Computed values

crystal  space group  system  measured  method  result
Ni4OF6  P4/mbm  -  -  r2SCAN+U  density 4.19 g cm⁻³; energy above the convex hull of competing phases 69 meV per atom
Ta4HgSe2  I4/mmm, tetragonal  -  -  r2SCAN+rVV10  density 12.74 g cm⁻³; energy above the convex hull of competing phases 7 meV per atom; cohesive energy per atom 6.09 eV/atom; density of states at the Fermi level 0.57 per eV per atom
K3OBr  Pnma  no spin  -  r2SCAN+rVV10  density 2.62 g cm⁻³; cohesive energy per atom 2.93 eV/atom
Cs7SbTe2  P2/m  -  -  r2SCAN+rVV10  density 4.04 g cm⁻³; energy above the convex hull of competing phases 28 meV per atom; cohesive energy per atom 2.28 eV/atom
HgZn2Si3As6  Pna21  -  -  r²SCAN  density 5.37 g cm⁻³; energy above the convex hull of competing phases 27 meV per atom; cohesive energy per atom 3.07 eV/atom
Zr5PbB8Bi  P3m1, trigonal  -  -  r2SCAN+rVV10  density 7.72 g cm⁻³; cohesive energy per atom 6.61 eV/atom; density of states at the Fermi level 0.252 per eV per atom
brownmillerite-type Ca2MnAlO5  -  -  -  r2SCAN+U  density 3.73 g cm⁻³; energy above the convex hull of competing phases 3 meV per atom; density of states at the Fermi level 0.06 per eV per atom
Zr3Si2  P4/mbm, tetragonal  -  density 5.9 g/cm³ (tetragonal, theoretical density)  LDA  density 6.15 g cm⁻³; energy above the convex hull of competing phases -35 meV per atom; density of states at the Fermi level 0.79 per eV per atom
GeRuO4  Cmmm  -  -  r²SCAN  density 6.57 g cm⁻³; energy above the convex hull of competing phases 61 meV per atom; cohesive energy per atom 5.03 eV/atom
La9In3C2  P-3m1, trigonal  -  -  r2SCAN+rVV10  density 6.51 g cm⁻³; energy above the convex hull of competing phases -21 meV per atom; cohesive energy per atom 4.87 eV/atom; density of states at the Fermi level 0.53 per eV per atom
SnF2 (stannous fluoride)  Pbcn, orthorhombic  -  SnF2 (C2/c): cohesive energy 3.81 eV per atom (heats of formation); SnF2 (monoclinic, C2/c): density 4.78 g/cm³ (292 K)  r²SCAN  density 4.96 g cm⁻³; energy above the convex hull of competing phases -23 meV per atom; cohesive energy per atom 4.08 eV/atom
Mo6NiZn3N2  R32  -  -  r²SCAN  density 9.34 g cm⁻³; energy above the convex hull of competing phases 8 meV per atom; cohesive energy per atom 4.61 eV/atom; density of states at the Fermi level 0.45 per eV per atom
Ba11Au12As12  P63/mcm  no spin  -  r²SCAN  density 8.04 g cm⁻³; cohesive energy per atom 3.80 eV/atom; density of states at the Fermi level 0.136 per eV per atom
FeNiSb  P-62m, hexagonal  -  -  GGA-PBEsol  density 7.88 g cm⁻³; energy above the convex hull of competing phases 202 meV per atom; density of states at the Fermi level 0.69 per eV per atom
Ta5H4S2  I4/mmm  -  -  r²SCAN  density 12.57 g cm⁻³; cohesive energy per atom 5.36 eV/atom; density of states at the Fermi level 0.413 per eV per atom
Sc3TaN4  Cmmm, orthorhombic  -  -  r²SCAN  density 7.01 g cm⁻³; energy above the convex hull of competing phases 35 meV per atom; cohesive energy per atom 6.90 eV/atom; density of states at the Fermi level 0.21 per eV per atom